{"compound": "interstitial C at the Σ3 (112)[11̄0] symmetric tilt grain boundary in NiAl with the CsCl structure", "system": "1 solute atom per 0.80 nm²", "method": "r2SCAN", "remark": "not checked against measurements", "interstitial segregation energy from bulk NiAl at the lowest-energy segregation site (negative if exothermic) [eV]": -1.19}